First-principles data

Calculations on tetragonal Ag-Cu-Sn compound AgCuSn in I4/mmm with BEEF-vdW (remark: doubtful: it includes the strain energy of another functional's geometry) yield an enthalpy of formation of 0.11 eV atom⁻¹. Calculations on a (100)-oriented surface of triclinic lithium chloride (LiCl2) in P-1 (17.5 Å slab) with HISS yield a calculated electronic band gap of 5.08 eV. Calculations on a S-for-Se substitution (next to 3 Bi) in monoclinic tin bismuth indium selenide (Sn2Bi3InSe8) in C2/m (S doping level: 6.25%) with PBEsol yield a calculated electronic gap between occupied and empty levels of 0.121 eV. With PBEsol, we obtain for a (100)-oriented surface of tetragonal iron thallium sulfide (Fe2TlS2) in I4/mmm (5.4 Å slab) (remark: doubtful) a γ_surf of 1.08 J/m². With r2SCAN+SOC, we obtain for Ir substituting for W in WAl12 in Im-3 (1 in 4) (remark: doubtful) a substitutional energy of -1.88 eV. With HSE06, we obtain for neutral interstitial O in tetragonal Al8NP7 in P-4m2 (simulation box of 64 atoms) a calculated widest gap in the density of states around EF of 1.714 eV and a calculated electronic gap between occupied and empty levels of 1.714 eV. Calculations on trigonal RbMgSbBr6(11-20) surface in P312 (10.6 Å slab) with HSEsol (remark: doubtful: it includes the strain energy of another functional's geometry) yield a γ_surf of 0.14 J/m². Calculations on a neutral In vacancy (next to 3 Ag, 3 Au and 6 In) in Au5Ag4In3 in Cm (36-atom cell, from the pure elements) with PBEsol (remark: doubtful: a label or description may not fit the structure that was computed) yield an E_form of 0.71 eV. With HSE06, we obtain for a Hf-for-Pt substitution in L12 FePt3 (1 in every 24 substituted) (remark: not the ground state) a density of states N(E) averaged over approximately EF ± 0.4 eV of 0.380 states/eV per atom, a spin polarization ratio near the Fermi energy of -9.74 % and a largest local spin magnetic moment μ_spin of 3.815 Bohr magnetons. With HSE06+D3(BJ), we obtain for an As-for-Se substitution (site 3 of 5) in monoclinic Mo3VSe7Te in Cm (1 in every 28 substituted) a substitutional energy of 1.33 eV. Calculations on a B-for-Ga substitution (site 1 of 2) in trigonal indium gallium antimonide (In2GaSb3) in P3m1 (1 in every 8 substituted) with MS1 (remark: doubtful: it includes the strain energy of another functional's geometry) yield a substitutional energy of 2.38 eV. With optB88-vdW, we obtain for rhombohedral strontium gold nitride (Sr2AuN) in R3m a calculated direct gap Eg,dir of 0.794 eV.